Calculated properties

| Compound | Space group | System | Theory | Remark | Result |
|---|---|---|---|---|---|
| SrSc4Ni5 intermetallic | P4/mmm, No. 123 | (110) surface plane, 4.5-Å-thick slab | r2SCAN | - | work function φ 2.9 eV |
| Si2CGe | Cm, No. 8 | (010) surface plane, 10.0-Å-thick slab | r2SCAN+rVV10 | doubtful: it includes the strain energy of another functional's geometry | E_surf 1.3 J/m2 |
| Zr2Br3Cl3 | P-62m, No. 189 | I_{Cl}, 1 out of 9 | rVV10 | - | electronic DOS in a window of about ±0.4 eV centered on the Fermi energy 0.663 states/eV per atom |
| Sc5Co intermetallic | C2/m, No. 12 | (100) surface plane, 10.1-Å-thick slab | HSEsol | - | work function φ 3.2 eV |
| Ti5C4O | R-3m, No. 166 | P_{C} (site 1 of 2), 1 out of 16 | PBEsol | - | electronic DOS in a window of about ±0.4 eV centered on the Fermi energy 0.344 states/eV per atom |
| MnNi2Zn intermetallic | Fm-3m, No. 225 | - | r2SCAN+rVV10 | - | magnetic moment per atom 1.2 μB per atom |
| ZrTeS4 | P2/m | sheet, 3 layers | EV93 | - | calculated smallest direct gap 1.308 eV |
| LiTl4F5 (lithium thallium fluoride) | I4/m, No. 87 | O_{F} (2-fold site), 1 out of 15 | HSE06 | doubtful: it includes the strain energy of another functional's geometry | ΔE_sub 4.3 eV |
| Hf2Nb2TiC5 | R3m | neutral Hf vacancy (site 2 of 2), 40-atom cell | r2SCAN | - | average outward relaxation of the first-neighbor shell around the defect 0.061 angstrom; maximum host-atom displacement Δr_max 0.074 angstrom |
| ScPt6Zn | P4/mmm | - | r2SCAN+SOC | - | electronic DOS in a window of about ±0.4 eV centered on the Fermi energy 0.659 states/eV per atom |
| Pt3AuAs8 (platinum gold arsenide) | R-3, No. 148 | Va_{As}[0] (next to 1 As, 1 Au and 2 Pt), 24-atom supercell, referenced to the pure elements | PET-OMat-S (machine-learned potential) | - | formation energy 1.9 eV |
| ZnInSn intermetallic | F-43m, No. 216 | - | MACE-MPA-0 (machine-learned potential) | - | second-order elastic constant C11 54.68 GPa; second-order elastic constant C12 34.85 GPa; second-order elastic constant C44 -1.10 GPa |